First-principles data

iPrOH adsorbed on 4H-SiC(0001), with one OH on each top Si atom, molecular adsorption, coverage 1.02 nm⁻² by r2SCAN+rVV10 (remark: an idealized termination) → shortest H···O hydrogen-bond distance (surface O-H donor) 1.60 Å, largest change in C–O bond distance upon adsorption 0.011 Å, largest change in O–H bond distance upon adsorption 0.011 Å
H2S on amorphous Si2N2O with 1.7 NH2/nm², 3.4 OH/nm² and 3.4 NH/nm², molecular adsorption, coverage 0.85 nm⁻² by r2SCAN+rVV10 (remark: one small patch, and a learned potential made the glass; the surface is metastable, as it has a lower form) → min. d(H···N), H-bond with the adsorbed molecule's S-H as the donor 2.22 Å, largest change in S–H bond distance upon adsorption 0.016 Å
HCl adsorbed on dehydrated a-SiO2 with strained, exposed Si sites and a free OH density of 1.4 nm⁻², molecular adsorption, coverage 0.69 nm⁻² by r2SCAN+rVV10 (remark: one small patch, and a learned potential made the glass; the surface is metastable, as it has a lower form) → min. d(H···O), H-bond with the adsorbed molecule's Cl-H as the donor 1.62 Å, largest change in Cl–H bond distance upon adsorption 0.054 Å
SiH2(NHtBu)2 adsorbed on β-Si3N4(0001) with 6.0 NH2 and 6.0 NH per nm², molecular adsorption, coverage 0.67 nm⁻² by r2SCAN+rVV10 → shortest hydrogen bond (N-H···N), adsorbate H to acceptor 2.23 Å, largest change in Si–H bond distance upon adsorption 0.011 Å, largest change in Si–N bond distance upon adsorption -0.010 Å
tBuNH2 adsorbed on Si(100)-(2×1), with one OH and one H on each dimer, and every OH on the same side of the row, molecular adsorption, coverage 0.85 nm⁻² by r2SCAN+rVV10 → O-H(surf)···N hydrogen bond length (shortest, H···N) 1.57 Å, largest change in C–N bond distance upon adsorption 0.011 Å
tricarbonyl(2,3-dimethylbutadiene)ruthenium adsorbed on amorphous HfO2 with 6.7 OH per nm², coverage 0.84 per nm², intact by r2SCAN+rVV10 (remark: one small patch, and a learned potential made the glass) → shortest H···O hydrogen-bond distance (surface O-H donor) 2.00 Å, largest change in Ru–C bond distance upon adsorption -0.014 Å
NH3 adsorbed on AlN(10-10), with one OH on each top Al and one H on each top N, coverage 1.08 per nm², intact by r2SCAN+rVV10 (remark: the surface is metastable, as it has a lower form) → O-H(surf)···N hydrogen bond length (shortest, H···N) 1.91 Å, largest change in N–H bond distance upon adsorption 0.009 Å
N2O adsorbed on Si0.5Ge0.5(100), with OH on each dimer's Si and H on its Ge, on alternate sides of the row, coverage 0.82 per nm², intact by r2SCAN+rVV10 (remark: one random arrangement of the alloy; at best metastable, as a reacted form is lower in r2SCAN+rVV10) → shortest H···O hydrogen-bond distance (surface O-H donor) 1.99 Å, largest change in N–O bond distance upon adsorption 0.005 Å, largest change in N–N bond distance upon adsorption -0.004 Å
butanal adsorbed on TiN(111), with a full layer of O in the places of the next N, and H on one O in three, coverage 1.08 per nm², intact by r2SCAN+rVV10 (remark: an idealized termination; at best metastable, as a reacted form is lower in r2SCAN+rVV10) → shortest H···O hydrogen-bond distance (surface O-H donor) 1.72 Å, largest change in C–O bond distance upon adsorption 0.012 Å
SiMe2Cl2 adsorbed on hydroxylated α-Al2O3(0001), with 15.3 bridging OH per nm², molecular adsorption, coverage 0.73 nm⁻² by r2SCAN+rVV10 → O-H(surf)···Cl hydrogen bond length (shortest, H···Cl) 2.42 Å, largest change in Si–Cl bond distance upon adsorption 0.023 Å
MeOH adsorbed on hydroxylated rutile SnO2(110), with 4.7 terminal OH and 4.7 bridging OH per nm², molecular adsorption, coverage 0.78 nm⁻² by r2SCAN+rVV10 → shortest H···O hydrogen-bond distance (surface O-H donor) 1.65 Å, largest change in O–H bond distance upon adsorption 0.022 Å, largest change in C–O bond distance upon adsorption 0.003 Å, largest change in C–H bond distance upon adsorption -0.002 Å
GeCl4 on the hydroxylated (001) facet of anatase-phase TiO2 carrying 4.7 terminal OH groups per nm², molecular adsorption, coverage 0.78 nm⁻² by r2SCAN+rVV10 (remark: the real surface's reconstruction is left out) → O-H(surf)···Cl hydrogen bond length (shortest, H···Cl) 2.36 Å, largest change in Ge–Cl bond distance upon adsorption 0.017 Å
HCOOH on a free-standing WSe2 monolayer, molecular adsorption, coverage 0.66 nm⁻² by r2SCAN+rVV10 → min. d(H···Se), H-bond with the adsorbed molecule's O-H as the donor 2.60 Å, largest change in O–H bond distance upon adsorption 0.006 Å, largest change in C–O bond distance upon adsorption -0.005 Å, largest change in C–H bond distance upon adsorption 0.001 Å